Computed values

| crystal | system | theory | remark | net growth per cycle (GPC) of Ru at 200 °C [atoms/nm²] | net growth per cycle (GPC) of Ru at 300 °C [atoms/nm²] | net growth per cycle (GPC) of Ru at 400 °C [atoms/nm²] |
|---|---|---|---|---|---|---|
| thermally driven ALD of ruthenium on ruthenium (0001) with Ru(C5H7O2)3, HI and H$_{2}$ dosed in that order | doses: 10 Pa for 2 s then 100 Pa for 10 s then 100 Pa for 10 s, with 5 s purges, acac: acetylacetonate | a mean-field microkinetic model on optB88-vdW//rev-vdW-DF2 (worse than guessing on published processes) | this model missed its lab check; the model has no sink for the precursor's carbon, so any that stays limits growth; self-limited growth, with solid C favoured | 0.25 | 0.51 | 0.46 |